Q: What does HSE06-D3(BJ)//r²SCAN+rVV10 give for the etch step (*O)Si(OH)3 + H2O(g) + H2O(g) → *OH + H2O(g) + Si(OH)4(g) (H2O breaking the last Si-O back bond, with a second H2O as the proton's relay; once the site has reacted with 2 H2O) on noncrystalline SiO2 surface with 4.1 OH per 100 Å² (reaction site: Si, initial bonds to O: 1.62, 1.63, 1.63 and 1.63 Å, bond broken: 1.63 Å, cell area: 1.45 nm²) (remark: one patch of a glass that a learned potential made; one site of one small amorphous model; the surface is metastable, as it has a lower form)?
A: The calculated gap between the highest occupied and lowest unoccupied levels of the thin slab before reaction, including surface states is 7.37 eV, the E_HOMO − E_vac of the slab before reaction is -8.79 eV, the slab LUMO energy vs. vacuum before the reaction step is -1.41 eV, the calculated electronic band gap of the thin slab model at the end of the step, including surface states, with any evolved gas removed is 7.35 eV, the E_HOMO of the reacted slab (E_vac = 0, any gas product removed) is -8.91 eV and the E_LUMO − E_vac of the slab (after the step, any gaseous product desorbed) is -1.56 eV.

Task: estimate the HSE06-D3(BJ)//r²SCAN+rVV10 result for the reaction Ge2H6(g) → Ge2H5* + H* (dissociative adsorption) at facing atoms of two dimer rows (bare Si and bare Si) on clean Si(001)-2×1 (2.36 nm² cell) (remark: its k-points omit Γ, so the gap may be too wide).
Answer: calculated gap between the highest occupied and lowest unoccupied levels of the unreacted thin slab (surface states included) 0.94 eV, E_HOMO − E_vac of the slab before the reaction step -5.50 eV and energy of the slab's lowest unoccupied state relative to the vacuum level before reaction -4.56 eV

Task: estimate the HSE06-D3(BJ)//r²SCAN+rVV10 result for the etch step (*Ge)(*GeCl)(*Si)SiCl → (*Ge)(*Si)SiCl2 + *Ge (Cl moving from its neighbour; once the site has reacted with 1 Cl2) on bare p(2×2)-reconstructed Si0.5Ge0.5(100) with buckled dimers (cell area 1.22 nm²) (remark: its k-points omit Γ, so the gap may be too wide; one random arrangement of the alloy).
Answer: calculated gap between the highest occupied and lowest unoccupied levels of the thin slab before reaction, including surface states 1.05 eV, E_HOMO − E_vac of the slab before reaction -5.85 eV, slab LUMO energy vs. vacuum before the reaction step -4.80 eV, calculated transition-state bandgap of the thin slab with surface states 1.05 eV and calculated bandgap of the thin slab with surface states in the adsorbed-product configuration 1.05 eV

Task: estimate the r²SCAN+rVV10 result for the etch step (*N)3SiF + CF4(g) → (*N)2SiF2 + *N(CF3) (CF4 breaking the Si-N back bond) on non-crystalline Si3N4 with areal densities of 4.3 fluorine atoms/nm² and 4.3 NH groups/nm² (Si site with initial bond lengths Si-F 1.58 Å and Si-N 1.73, 1.77, 1.80 Å, breaking the 1.73 Å bond, 1.16 nm² cell) (remark: one patch of a glass that a learned potential made; one site of one small amorphous model; the surface is metastable, as it has a lower form).
Answer: calculated gap between the highest occupied and lowest unoccupied levels of the thin slab before reaction, including surface states 4.04 eV

Q: What does HSE06-D3(BJ)//r²SCAN+rVV10 give for the etch step *OH + *OH → *O + H2O(g) (H2O forming from OH and a neighbouring OH; once the site has reacted with 2 HBr) on clean hexagonal La2O3(0001) (cell area 1.20 nm²) (remark: the initial surface may have a lower form)?
A: The calculated gap between the highest occupied and lowest unoccupied levels of the thin slab before reaction, including surface states is 5.21 eV, the E_HOMO − E_vac of the slab before reaction is -7.09 eV and the slab LUMO energy vs. vacuum before the reaction step is -1.87 eV.

Task: estimate the HSE06-D3(BJ)//r²SCAN+rVV10 result for the etch step CH3Cl(g) → CH3 (on 1 As) + Cl (on 1 In) (CH3Cl breaking its C-Cl bond) on bare In0.5Ga0.5As(110) (1.46 nm² cell) (remark: its k-points omit Γ, so the gap may be too wide; the alloy is an ordered stand-in).
Answer: calculated gap between the highest occupied and lowest unoccupied levels of the thin slab before reaction, including surface states 1.97 eV, E_HOMO − E_vac of the slab before reaction -5.54 eV, slab LUMO energy vs. vacuum before the reaction step -3.56 eV, calculated transition-state bandgap of the thin slab with surface states 2.00 eV and calculated bandgap of the thin slab with surface states in the adsorbed-product configuration 1.98 eV

Q: What does r²SCAN+rVV10 give for the etch step (*Ge)SiBr3 + HF(g) → *GeH + SiBr3F(g) (HF breaking the last Si-Ge back bond) on H/Ge(111) at a coverage of one H on every top-layer Ge atom (cell area 1.25 nm²) (remark: its k-points omit Γ, so the gap may be too wide)?
A: The calculated gap between the highest occupied and lowest unoccupied levels of the thin slab before reaction, including surface states is 1.49 eV, the calculated transition-state bandgap of the thin slab with surface states is 1.50 eV and the calculated electronic band gap of the thin slab model at the end of the step, including surface states, with any evolved gas removed is 1.49 eV.

Q: What does r²SCAN+rVV10 give for the reaction O-H* + SiH3Me → O-SiH2Me* + H2 (first ligand exchange) on hydroxylated α-Al2O3(0001), with 15.3 bridging OH per nm² (1.37 nm² cell)?
A: The calculated gap between the highest occupied and lowest unoccupied levels of the unreacted thin slab (surface states included) is 4.97 eV and the calculated gap between the highest occupied and lowest unoccupied levels of the reacted thin slab (surface states included, any gaseous product removed) is 5.10 eV.

Task: estimate the r²SCAN+rVV10 result for the reaction O-H* + O-Mg(C5H5)* → (O)2Mg* + CpH (later ligand exchange; following O-H* + MgCp2 → O-Mg(C5H5)* + CpH; the grafted Mg is bonded to two O and one OH of the surface) on hydroxylated m-HfO2(001) slab carrying 7.6 bridging OH groups per square nanometre (cell area 1.06 nm²).
Answer: calculated gap between the highest occupied and lowest unoccupied levels of the reacted thin slab (surface states included, any gaseous product removed) 4.10 eV

Q: What does r²SCAN+rVV10 give for the etch step *GaCl2 + Cl2(g) → *GaCl2-Cl + Cl (on 1 P), where Cl is shared with Ga (Cl2 splitting its Cl-Cl bond; once the site has reacted with 2 Cl2) on bare GaP(110) (1.25 nm² cell) (remark: its k-points omit Γ, so the gap may be too wide; the molecule first splits at other atoms; the saddle covers only a later part of the step)?
A: The calculated transition-state bandgap of the thin slab with surface states is 1.89 eV.

Task: estimate the r²SCAN+rVV10 result for the etch step SOCl2(g) → Cl (on 3 Y) + SOCl (on 1 O and 1 Y) (SOCl2 breaking its S-Cl bond) on bare (111)-oriented bixbyite Y2O3 surface (cell area 1.94 nm²).
Answer: calculated gap between the highest occupied and lowest unoccupied levels of the thin slab before reaction, including surface states 3.50 eV and calculated bandgap of the thin slab with surface states in the adsorbed-product configuration 3.35 eV

Task: estimate the HSE06-D3(BJ)//r²SCAN+rVV10 result for the etch step CH3F(g) → CH3 (near the surface, with no covalent bond to it) + F (on 2 Mo) (CH3F breaking its C-F bond) on S-deficient monolayer MoS2 lacking one in 16 of the top-layer S atoms (cell area 1.40 nm²) (remark: its k-points omit Γ, so the gap may be too wide).
Answer: calculated gap between the highest occupied and lowest unoccupied levels of the thin slab before reaction, including surface states 1.68 eV, E_HOMO − E_vac of the slab before reaction -6.28 eV, slab LUMO energy vs. vacuum before the reaction step -4.60 eV, calculated transition-state bandgap of the thin slab with surface states 1.16 eV and calculated bandgap of the thin slab with surface states in the adsorbed-product configuration 1.45 eV

Task: estimate the HSE06-D3(BJ)//r²SCAN+rVV10 result for the etch step *InF2 + *O + HF(g) + H2O(g) → *InF2-F + *O-H + H2O(g) (HF splitting its H-F bond over InF2 and O, with H2O as the proton's relay) on bixbyite In2O3(111) after fluorination to 3.4 bridging F atoms per nm² (cell area 1.78 nm²).
Answer: calculated gap between the highest occupied and lowest unoccupied levels of the thin slab before reaction, including surface states 2.70 eV, E_HOMO − E_vac of the slab before reaction -7.98 eV, slab LUMO energy vs. vacuum before the reaction step -5.27 eV, calculated electronic band gap of the thin slab model at the end of the step, including surface states, with any evolved gas removed 2.72 eV, E_HOMO of the reacted slab (E_vac = 0, any gas product removed) -8.17 eV and E_LUMO − E_vac of the slab (after the step, any gaseous product desorbed) -5.45 eV

Task: estimate the r²SCAN+rVV10 result for a neutral C atom on Si's site in clean Si(001)-2×1, calculated in a cell of four dimers (cell area 1.18 nm²) (remark: its k-points omit Γ, so the gap may be too wide).
Answer: calculated electronic gap of the thin slab, surface states included, with C in the second layer 0.39 eV

Q: What does HSE06-D3(BJ)//r²SCAN+rVV10 give for the reaction Si2H6(g) → SiH3* + SiH3* (dissociative adsorption; SiH3 goes to the Al adatom and SiH3 to the Al rest atom) at an adatom and the nearest rest atom (bare Al and bare Al) on clean AlN(0001) (2×2) Al-adatom surface (cell area 1.00 nm²) (remark: its k-points omit Γ, so the gap may be too wide)?
A: The calculated gap between the highest occupied and lowest unoccupied levels of the unreacted thin slab (surface states included) is 1.88 eV, the E_HOMO − E_vac of the slab before the reaction step is -4.66 eV and the energy of the slab's lowest unoccupied state relative to the vacuum level before reaction is -2.78 eV.

Q: What does HSE06-D3(BJ)//r²SCAN+rVV10 give for the etch step *Ga + *NH2 + HF(g) → *Ga-F + NH3(g) (HF turning NH2 into NH3; once the site has reacted with 1 HF) on GaN(10-10) with each surface Ga terminated by one F and each surface N by one H (cell area 0.99 nm²) (remark: the saddle covers only a later part of the step)?
A: The calculated transition-state bandgap of the thin slab with surface states is 3.78 eV.

Task: estimate the HSE06-D3(BJ)//r²SCAN+rVV10 result for the etch step *GaBr + HBr(g) → *GaBr-Br + H (on 1 As), where Br is shared with Ga (HBr splitting its H-Br bond; once the site has reacted with 1 HBr) on adsorbate-free GaAs(110) (cell area 1.35 nm²) (remark: its k-points omit Γ, so the gap may be too wide; the molecule first splits at other atoms; the saddle covers only a later part of the step).
Answer: calculated transition-state bandgap of the thin slab with surface states 2.03 eV